Compound, Symmetry, Case, Method, Remark, Result
monoclinic Nb₃V₂Fe, P2/m, -, r²SCAN, -, volume 15.0 A^3/atom
RbBa2TaO5, Immm, +0.8% biaxial strain in the (010) plane, r²SCAN, -, first-shell Ba bond distance (max.) 2.760 Å; strain perpendicular to the (010) plane -0.612 %
tetragonal MgCdSi₂Sb₄, I4̄, -, PBEsol+D3(BJ), -, electron effective mass 0.17 m0
monoclinic Li₂ThSnSe₄, P2/m, -, MGGAC, doubtful, reciprocal of the direction-averaged inverse hole effective mass 0.647 m0
trigonal BaPdPO₆, P312, -, r²SCAN, -, formation enthalpy -1.73 eV per atom
La2Co4Sb3As, Amm2, -, PBEsol, -, enthalpy of mixing ΔH_mix from the I4/mmm end members LaCo₂As₂ and LaCo₂Sb₂ 2.368 meV/atom; ν (Hill average) 0.289; longitudinal acoustic velocity (polycrystalline average) 4.684 km s⁻¹; transverse acoustic velocity vT in polycrystalline form 2.553 km s⁻¹; Debye temperature ΘD from the average sound velocity 317.9 K
trigonal HfTaGaC, P3̄m1, -, PET-OMAD-S (machine-learned potential), -, elastic constant C44 119.8 GPa; ν (Hill average) 0.242; longitudinal acoustic velocity (polycrystalline average) 4.846 km s⁻¹; transverse acoustic velocity vT in polycrystalline form 2.828 km s⁻¹; Debye temperature ΘD from the average sound velocity 379.3 K
La6FeRuBi2, R3m, -, HSEsol+SOC, -, electronic density of states near the Fermi level (within about 0.4 eV) 0.642 states/eV per atom
orthorhombic Tl₂PdCl₃Br, Amm2, +1.6% uniaxial strain along [001], r²SCAN, -, volume 32.0 A^3/atom
orthorhombic Ba₂Cu₂In, Immm, -, HSE12s, -, calculated VBM–CBM gap 0.00 eV
rhombohedral Sc₅N₄, R3̄m, -, rVV10, -, electronic density of states near the Fermi level (within about 0.2 eV) 0.324 states/eV per atom
tetragonal Ba₂MgS₂Cl₂, I4/mmm, -, r²SCAN, -, lowest ω_opt(Γ) (< 0 if imaginary) 49.79 cm^-1; mean clamped-ion dielectric constant 3.727; static refractive index n(0) averaged over directions 1.931
cubic K₂NaIrH₆, Fm3̄m, +1.6% biaxial strain in the (110) plane, PET-MAD-S 1.6 (machine-learned potential), -, volume 13.3 A^3/atom
cubic Cs₂FeCdC₆N₆, Fm3̄m, at 8 GPa, LAK, -, volume 17.6 A^3/atom
monoclinic strontium metavanadate, C2/m, -, PBEsol, -, mean bond length between the Sr site and its 6 nearest neighbours 2.466 Å
Zr2N, P-31m, on the lattice of Zr2O, r²SCAN, -, ρph(300 K) in the ab plane 143.9 μΩ-cm; phonon contribution to the c-axis resistivity at room temperature 93.55 μΩ-cm; λep 0.687; electron mean free path at room temperature 1.998 nm
monoclinic Rb₂AgInBr₄, P2/m, -, r²SCAN, -, mean bond length between the Ag site and its 6 nearest neighbours 3.039 Å
cubic Zr₃MnO, Pm3̄m, -, PBEsol, -, volume 16.8 A^3/atom
tetragonal Mg₂AgGaTe₄, I4̄2m, +3% uniaxial strain along [001], AM05, -, ΔE vs. the undeformed cell 2.913 meV/atom; uniaxial normal stress (compression negative) 0.795 GPa
Ga2Al2AsSb3, P3m1, -, PBEsol, -, electronic density of states near the Fermi level (within about 0.2 eV) 0.036 states/eV per atom
tetragonal Ta₃Nb₂Zn, P4/mmm, -, SevenNet-l3i5 (machine-learned potential), -, lowest ω_opt(Γ) (< 0 if imaginary) 62.00 cm^-1
monoclinic BaN₃Cl, P2₁/m, -, SevenNet-0 (machine-learned potential), -, volume 20.4 A^3/atom
tetragonal Sc₂Zr₂CoNiZn₂, I4mm, -, HSE06, -, electronic density of states near the Fermi level (within about 0.4 eV) 0.534 states/eV per atom; Hill-averaged shear modulus GH 34.52 GPa; VRH Young's modulus 93.16 GPa; frequency of the highest optical mode at Γ in the computed cell 256.0 cm^-1; enthalpy of mixing ΔH_mix from the P4mm end members ScZrCoZn and ScZrNiZn 129.7 meV/atom; ν (Hill average) 0.349
tetragonal ZrZn₂Si, P4/mmm, on the lattice of TiZn2Si, r²SCAN, -, resistivity–mean free path product in the basal plane 12.37 10⁻¹⁶ Ω m²; (ρλ)_c 17.96 10⁻¹⁶ Ω m²